When orthorhombic LaCoC2 [Amm2, #38] is calculated with BEEF-vdW, the density of states within about 0.2 eV of the Fermi level is 0.386 states/eV per atom and the mean Fermi velocity is 1.862 10⁵ m/s. We ran GGA-PBEsol on a (001) slab of YAl (approximately 11 Å thick) and found that its density of states within about 0.2 eV of the Fermi level is 0.868 states/eV per atom. We ran r²SCAN on a (100) slab of Sc2Au2Zn3 (with a thickness of about 9 Å, orientation given in the ordered crystal's own axes) and found that its density of states within about 0.2 eV of the Fermi level is 0.695 states/eV per atom. We ran GGA-PBEsol on orthorhombic PtSbSe [Pmn2_1, #31] and found that its density of states within about 0.2 eV of the Fermi level is 0.500 states/eV per atom. When a (110) slab of Ca2Pd2In3 (with a thickness of about 8 Å, orientation given in the ordered crystal's own axes) is calculated with HSE, the density of states within about 0.2 eV of the Fermi level is 0.423 states/eV per atom. We ran HSE on a (100)-oriented tetragonal CoCu8 surface [I4/mmm, #139] (slab thickness = 11.3 Å) and found that its density of states within about 0.2 eV of the Fermi level is 0.221 states/eV per atom, its spin polarisation near the Fermi level is -4.86 % and its largest spin moment on one atom is 1.974 μB. We ran HSE on the (10-10) surface of PtAg5 [P-62m] (12.8 Å film) and found that its density of states within about 0.2 eV of the Fermi level is 0.231 states/eV per atom. When a (001) film of Fe5Ni6Ge (about 10 Å thick (on the ordered crystal's own axes)) is calculated with GAM, the density of states within about 0.2 eV of the Fermi level is 0.836 states/eV per atom, the spin polarisation near the Fermi level is -63.71 % and the largest spin moment on one atom is 3.132 μB. When tetragonal Ti2RhSi2 [P4/mbm, #127] is calculated with HSE, the density of states within about 0.2 eV of the Fermi level is 0.311 states/eV per atom. When the (110) surface of Zr2TiNb2N5 [I4mm] (4.4 Å film) is calculated with r²SCAN, the density of states within about 0.2 eV of the Fermi level is 0.491 states/eV per atom. When a (0001)-oriented hexagonal CaAu3Zn3 surface [P6_3/m, #176] (slab thickness = 10.5 Å) is calculated with GGA-PBEsol (remark: doubtful), the density of states within about 0.2 eV of the Fermi level is 0.339 states/eV per atom. We ran HISS on a (100)-oriented tetragonal Sn4PSe3 surface [I4/mmm, #139] (slab thickness = 11.6 Å) and found that its density of states within about 0.2 eV of the Fermi level is 0.283 states/eV per atom.